Al4AsB2N4P in Cm, no. 8 by PET-OMat-S (machine-learned potential) -> G_VRH 93.23 GPa, VRH Young's modulus 235.1 GPa, Poisson's ratio from the Hill-averaged bulk and shear moduli 0.261, Vickers hardness (empirical model) 14.08 GPa, longitudinal sound velocity v_l (polycrystalline) 9.098 km s⁻¹, shear sound speed (polycrystalline) 5.175 km s⁻¹
ScCu5 in F-43m by DFT-PBEsol -> atomic volume 13.0 Å³/atom
BaFe2O14Sb4 in C2/c, no. 15 by rev-vdW-DF2 -> maximum atom-resolved spin moment 3.848 Bohr magnetons
Cl6Mn2Pb in P-31m, no. 162 by DFT-PBEsol -> atomic volume 24.7 Å³/atom
C2MgNiO6 in R-3, no. 148 by DFT-PBEsol -> elastic stiffness constant C44 61.09 GPa, maximum atom-resolved spin moment 1.575 Bohr magnetons, Poisson's ratio from the Hill-averaged bulk and shear moduli 0.267, longitudinal sound velocity v_l (polycrystalline) 7.701 km s⁻¹, shear sound speed (polycrystalline) 4.342 km s⁻¹, Debye temperature (elastic) 690.8 K
nickel monosilicide in Pmmn, no. 59 by optB86b-vdW -> computed energy band gap 0.00 eV; vs experiment: NiSi (Pnma): band gap 0 eV (metallic, no gap)
C6Si5Zr in P-4m2, no. 115 by DFT-PBEsol -> directionally averaged hole effective mass (harmonic mean) 0.634 m0
NbPdSi in Imma, no. 74 by MACE-MPA-0 (machine-learned potential) (remark: without LO-TO splitting) -> ω_max(Γ) 431 1/cm
Br6OsTl in R-3m, no. 166, uniaxial strain ∥ [11-20]: +1.5% by SCAN+rVV10 -> net magnetic moment μ 0.00 μ_B/atom
LaYCo2CSi2 in Cm by PET-OMat-S (machine-learned potential) -> formation energy from the elements -0.65 eV atom⁻¹
F6InTi in R-3m, no. 166 by DFT-PBEsol (remark: doubtful) -> DOS within ~0.2 eV of E_F 0.316 states/eV per atom, maximum atom-resolved spin moment 0.216 Bohr magnetons
S5Se3Sn2W2 in P3m1, no. 156 by hybrid DFT (HSE06) -> computed energy band gap 0.00 eV